Compound & Space group & Theory & Volume [Å³ per atom] \\
\hline
TlPbTiBr6 & P1 & r2SCAN+U+rVV10 & 30.5 \\